Computed values

amorphous SiO2 with 4.1 OH per nm², band of the rock of CH3 bonded to C (mixed with the Hf-N stretch of N bonded to two C and Hf; the 4th highest in wavenumber of 4 such; one mode per cell) at the reacting site after the step O-H* + Hf(NEtMe)4 → O-Hf(NEtMe)3* + HNEtMe, 1.5 nm² cell by rev-vdW-DF2 (remark: not checked against measurements; one small patch, and a learned potential made the glass; the product may have lower forms) -> infrared intensity (per cell, field normal to the surface) 0.0 km/mol
hydrogen-terminated silicon (100)-(2×1) with one hydrogen atom at each end of every dimer, band of the Si-H stretch of SiH bonded to three Si (one mode per cell) at the reacting site before the step Si-H* + SiMe3(NMe2) → Si-SiMe3* + HNMe2, cell covering 1.2 square nanometres by r2SCAN+rVV10 (remark: not checked against measurements; this method's intensities are noisy on Si and Ge, and weak ones by twofold or more) -> infrared intensity (per cell, field normal to the surface) 17 km/mol
β-phase Si<sub>3</sub>N<sub>4</sub> (0001) surface with areal densities of 6.0 NH<sub>2</sub>/nm² and 6.0 NH/nm², band of the bend of NH bonded to two Si (the highest in wavenumber of 3 such; one mode per cell) at the reacting site after the step N-H* + SiMe3Cl → N-SiMe2Cl* + CH4, cell covering 1.5 square nanometres by HSE06-D3(BJ) (remark: not checked against measurements; the product may have lower forms) -> infrared intensity (per cell, field normal to the surface) 91 km/mol
hydroxylated α-Al<sub>2</sub>O<sub>3</sub>(0001) surface with 15.3 bridging OH groups per nm², band of the Al-O stretch of OH bonded to two Al (mixed with the motion of the slab's own bonds; one mode per cell) at the reacting site after the step O-HfCl3* + H2O → O-HfCl2(OH)* + HCl (earlier: HfCl4 binds at O-H and loses Cl as HCl), cell covering 1.4 square nanometres by PBEsol (remark: not checked against measurements; the product may have lower forms; less sure, as it couples to atoms that were held; rough, from few k-points) -> infrared intensity (per cell, summed over both in-plane directions) 310 km/mol